DFT results

When the reaction HCN* → CH* + N* on Al-terminated RuAl(100) is calculated with optB88-vdW//rev-vdW-DF2 (remark: not checked against measurements), the reaction energy with each species adsorbed separately is 0.32 eV.
When the Σ25 (534)[11-2] symmetric tilt grain boundary in bcc Mo is calculated with r2SCAN + Landauer transport (remark: this method missed its lab check; may not be converged), the RA is 0.777 fΩ m², the mean electron reflection probability is 48.3 % and the conductance per area from the Landauer formula is 0.6217 ×10¹⁵ S/m².
We ran ωB97M-V//r2SCAN+rVV10 on SiMe2Cl2 adsorbed on bare α-Al2O3(0001) (coverage 0.73 per nm², intact) (remark: not checked against measurements; at best metastable, as a reacted form is lower in r2SCAN+rVV10) and found that its binding energy to the surface (negative if bound) is -1.10 eV.
We ran r2SCAN-D4//PBE0-D3(BJ) on the gas-phase reaction NiHBr → Ni + HBr (remark: not checked against measurements; a ground state's spin is unsure; the program warned about an electronic state) and found that its ΔrH(298 K) is 220.2 kJ/mol.
When a Ga atom (bonded to 5 O; to 4 O without the defect; 3.81 Å from the defect) at an O vacancy holding two H (charge +2; as one H on metal and a hydroxyl; the missing O was bonded to 1 In, 1 Ga and 2 Zn; nearest metals Ga at 1.8 Å, Zn at 2.1 Å, In at 2.3 Å, Zn at 2.5 Å and Zn at 3.3 Å) in amorphous InGaZnO4 (cooled at 270 K/ps) is calculated with HSE06 on r2SCAN geometries (remark: such values missed their lab check; a learned potential made the glass), the C_Q (e²qQ/h) of ⁷¹Ga is -12.0 MHz.
We ran HSE06 + one-dimensional multiphonon theory on technetium substituting for hafnium in m-HfO2 (net spin 2 μB at charge +1 and 3 μB at charge 0) (remark: from an extrapolated curve; other routes probably dominate; depends on where the coupling is taken; such values missed their lab check badly, and real capture can be far faster) and found that its σn (direct multiphonon, 300 K, q = +1) is 1.3e-23 cm², its σn (direct multiphonon, 150 K, q = +1) is 1.4e-24 cm², its σn (direct multiphonon, 450 K, q = +1) is 1.6e-22 cm², its direct multiphonon electron capture coefficient at 300 K for the defect in charge state +1 is 1.2e-16 cm³/s and its thermal activation energy of σn near 300 K, electron capture at q = +1 is 0.14 eV.
We ran DD-r2SCAN on Sn on Si's site in beta-Si3N4 [P63/m] (net spin 1 μB at charge -1 and 0 μB at charge -2) (remark: one charge is never the lowest (negative U); it has rearranged away from the named sites) and found that its ε(2-/-) − Ev is 3.99 eV and its Ec − ε(2-/-) is 2.96 eV.
When the reaction Hf* + 4 F* + 3 HCl(g) → Hf vacancy + HfFCl3(g) + 3 HF(g) at a top Hf atom (originally bonded to already come out onto the surface, 6.3 Å from its site, and has 6 F) on fluorine-terminated m-HfO2(-111) with a F surface density of 18.3 nm⁻² (in a rebuilt form of the surface, 1.31 nm² cell) is calculated with HSE06-D3(BJ)//r2SCAN+rVV10 (remark: r2SCAN+rVV10 missed its lab check on which materials etch; the surface has many rebuilt forms, and lower ones may exist; the surface is metastable, as it has a lower form), the ΔE_overall per atom removed is 3.02 eV.
We ran r2SCAN+rVV10 on monoclinic (P21/c) Hf0.5Zr0.5O2 with Mg on 6.25% of the cation sites and compensating vacancies on 3.12% of the O sites (clamped to the polar phase's (001) plane at -2% biaxial strain, in its own lowest orientation, one quasi-random Hf15Zr15Mg2O62 cell) and found that its crystal volume per cation-sublattice site is 33.59 Å^3 and its average in-plane normal stress, (σ1 + σ2)/2, tension positive is -9.0 GPa.
We ran optB88-vdW//rev-vdW-DF2 on HiPr-amd adsorbed on Si-terminated CoSi2(111) (HiPr-amd: N,N'-diisopropylacetamidine) (remark: the same calculation in rev-vdW-DF2 missed its lab check on binding energies) and found that its free energy of adsorption with harmonic vibrational contributions at 200 °C and 10 Pa is -0.14 eV, its free energy of adsorption with harmonic vibrational contributions at 300 °C and 10 Pa is 0.17 eV and its free energy of adsorption with harmonic vibrational contributions at 400 °C and 10 Pa is 0.47 eV.
We ran r²SCAN on an O atom (bonded to 2 In and 1 Ga; 3.74 Å from the defect) at interstitial H (charge -1; as H on metal; nearest metals Ga at 1.8 Å, In at 2.0 Å, Zn at 2.5 Å, In at 3.1 Å and Ga at 3.2 Å) in amorphous In-Ga-Zn oxide (In:Ga:Zn = 2:1:1) (remark: such values missed their lab check; a learned potential made the glass; usually not the lowest form at this charge) and found that its ¹⁷O quadrupolar coupling constant C_Q is 4.32 MHz and its asymmetry ηQ of the quadrupole coupling tensor is 0.49.
We ran HSE06 on wurtzite Al0.67Sc0.33N with La on 16.7% of the cation sites (stress-free, one quasi-random Al24Sc16La8N48 cell, single domain) (remark: not checked against measurements) and found that its 33 component of the piezoelectric stress tensor e is 2.10 C m⁻², its 31 component of the piezoelectric stress tensor e is -0.70 C m⁻², its 15 component of the piezoelectric stress tensor e is -0.47 C m⁻² and its clamped-film piezoelectric coefficient e31,f is -1.93 C m⁻².
When the reaction [C4H10O3P]* + Ru(dmbd)(CO)3 → [C4H10O3P]Ru(dmbd)(CO)2* + CO (Ru(dmbd)(CO)3 = tricarbonyl(2,3-dimethylbutadiene)ruthenium) at a full inhibitor layer of butylphosphonic acid (bound by BuPO3H2 + OH* → PC4H10O3* + H2O; 3.4 per nm²), less one molecule per cell, on amorphous SiO2 with 4.1×10¹⁴ OH/cm² (1.45 nm² cell, gas at 10 Pa) is calculated with transition-state theory on HSE06-D3(BJ)//r2SCAN+rVV10 (remark: not checked against measurements; one patch of a glass that a learned potential made; the reference layer relaxed to a lower form; the slab has a lower form; with estimated vibrations), the Ea,des of the gaseous product at 250 °C (Arrhenius) is 0.19 eV and the log10(k_des/s⁻¹) of the gaseous product at 250 °C is 11.3.
We ran DD-RSH-CAM on nickel substituting for cadmium in zinc blende CdS [F-43m, cubic] (remark: this method missed its lab check) and found that its single stable charge state of the dopant is 0.00 e.
We ran RPBE-D3//r2SCAN+rVV10 on SiF4 adsorbed on hydroxylated bixbyite Y2O3(111) with 3.1 × 10¹⁴ bridging OH per cm² (coverage 0.52 per nm², intact) (remark: not checked against measurements) and found that its binding energy to the surface (negative if bound) is -1.78 eV.
When a free-standing 0.64 nm thick (100) film of TiN [Fm-3m, cubic] (3 atomic layers, with 5.6 F atoms/nm² adsorbed in an ordered layer on the top face) is calculated with PBEsol on rescaled r2SCAN geometries (remark: not checked against measurements), the fluorine adsorption energy ΔE_ads per adatom (referenced to ½ F2, negative if favorable, without zero-point correction) is -4.00 eV.
We ran ωB97M-V/SMD//B3LYP-D4 on the first TS in the Ge-Sn bond-breaking reaction of OH⁻(aq) with the GeSn model cluster GeH2(OH)-SnH3 (3 further explicit waters, etchant at 1 mol/L, direct path with no adduct; at this point: Ge-O forms, Ge-Sn breaks and H transfer) and found that its Ge-Sn WBO (bond to leaving group) is 0.86, its partial charge on the central Ge from IAO population analysis is 0.70 e, its IAO atomic charge on the departing Sn atom is 0.39 e and its Wiberg bond index of the forming Ge–O bond is 0.18.
When cubic perovskite Rh3ScB (r2SCAN structure) is calculated with r2SCAN + Boltzmann transport with a constant mean free path (remark: this method missed its lab check), the apparent charge-carrier density from the modulus of the mean Hall constant at 295 K is 5.12 ×10²² cm⁻³ and the ratio of Hall mobility to mean free path (in nm) at 295 K is 0.987 cm² V⁻¹ s⁻¹.
When CrB-type NiB is calculated with HSE06 (remark: not checked against measurements), the ballistic-limit conductance per cross-sectional area, current crossing the (111) plane is 0.684 ×10¹⁵ S/m² and the direction-averaged specific Sharvin conductance is 0.694 ×10¹⁵ S/m².
When Rh(CH2CHCCH2) adsorbed on Rh(111) is calculated with rev-vdW-DF2, the net Bader charge of the adsorbate is -0.22 e, the ΔWF on adsorption, 1.01 nm² per adsorbate is -0.85 eV and the harmonic ν_max of the adsorbate is 3034 cm⁻¹.
When the reaction O-H* + Hf(NMe2)4 → O-Hf(NMe2)3* + HNMe2 (Hf(NMe2)4 = tetrakis(dimethylamido)hafnium) at a full inhibitor layer of acetic acid (bound by AcOH + OH* → C2H3O2* + H2O; 5.7 per nm²), less one molecule per cell, on wurtzite CoO(0001) with 5.7 bridging OH per nm² (a model of native cobalt oxide) (1.40 nm² cell, gas at 10 Pa) is calculated with transition-state theory on r2SCAN+rVV10 (remark: not checked against measurements; with estimated vibrations), the common logarithm of the net per-site reaction rate in s⁻¹ at 150 °C, competition from other reactions ignored is -12.9, the common logarithm of the net per-site reaction rate in s⁻¹ at 250 °C, competition from other reactions ignored is -11.9 and the common logarithm of the net per-site reaction rate in s⁻¹ at 350 °C, competition from other reactions ignored is -11.1.
We ran binary-encounter-Bethe (BEB) theory on Hartree-Fock orbitals with an ωB97M-V threshold on gaseous CFBr3 (name: tribromofluoromethane) (remark: not checked against measurements) and found that its electron-impact total ionization cross section (TICS) at 100 eV is 12.9 Å², its electron-impact total ionization cross section (TICS) at 200 eV is 10.1 Å², its electron-impact total ionization cross section (TICS) at 500 eV is 5.87 Å² and its electron-impact total ionization cross section (TICS) at 1000 eV is 3.54 Å².
We ran DD-PBE0 on HSE06 geometries on interstitial C in 3C-SiC [F-43m] (3C polytype, charge 0, spin 1, about D2d symmetry, nucleus: Si with 4 C at 1.88 to 1.90 Å, 3.46 Å from the atom with the most spin, mean of 8 alike) (remark: the isotropic part lacks core polarization) and found that its ²⁹Si a_iso is -1.58 MHz and its silicon-29 dipolar hyperfine coupling constant (A∥ − A_iso)/2 is -0.31 MHz.
We ran r²SCAN on SiGe (F-43m) with Pb on 3.12% of the Ge sites (7.3×10²⁰ cm⁻³) (ordered alloy, periodic array of neutral dopants, at the undoped r2SCAN lattice, site symmetry -43m) (remark: not checked against measurements) and found that its average first-shell distance around lead is 2.572 angstrom, its displacement of the Pb atom from its ideal lattice site is 0.00 angstrom and its mean nearest-neighbour distance at the substitution site in the pristine host is 2.402 angstrom.